Compound & Case & Theory & Remark & Result \\
\hline
gaseous Ru(allyl)2(cod)⁻ & doublet, rearranged, anion of: bis(allyl)(1,5-cyclooctadiene)ruthenium & ωB97X-D3(BJ) & the ion is at best metastable & smallest Ru–C separation 2.105 Å \\
fluorinated monoclinic HfO$_{2}$(001) surface with 7.6 bridging F atoms per nm² & surface F atom (bonded to 2 Hf; 0.6 Å below the surface's top heavy atom; one of 4 alike) & HSE06 ΔSCF on r2SCAN+rVV10 geometries & its lab check passed, but had no case like this; one of several forms of this termination; the surface is metastable, as it has a lower form & fluorine 1s ionisation energy referred to the vacuum level and calibrated against one measured line 691.43 eV \\